First-principles data

Formula  Symmetry  Case  Functional  a [Å]  Unit-cell edge length b [Å]  Unit-cell parameter c [Å]  ⟨d_NN⟩ (dopant site, 8-fold coordination) [Å]  Volume change per atom [%]
titanium trisulfide  P21/m, #11  Fe dopant on a Ti site (Fe(Ti)), 1 in 8  r2SCAN+rVV10  5.046  3.365  8.840  2.451  0.159